Computed values

Q: What does r2SCAN give for a dilute Y impurity in Zr<sub>3</sub>InN [Cmcm]?
A: The ΔH<sub>sol</sub>(Y) is -0.12 eV, the heat of solution of yttrium at its solubility limit is 0.48 eV and the relaxation volume of the Y solute is 5.4 Å³.